Computed values

Ag3Sb (space group Pmm2)
functional: PBEsol with spin–orbit coupling
plasma energy: 6.3 eV
root mean square Fermi speed: 1.01 ×10⁶ m/s
coupling weighted logarithmic mean phonon energy: 6.0 meV
coupling weighted root mean square phonon energy: 8.6 meV
lambda times mean square phonon energy: 46 meV²
phonon energy below which half of lambda lies: 6.2 meV

spinel Er2CdS4, at 600 K
functional: DFT-r2SCAN
cubic forces at classical thermal displacements percent of harmonic: 28
four phonon percent of heat carrying phonons scattering: 17
tunnelling percent of conductivity: 7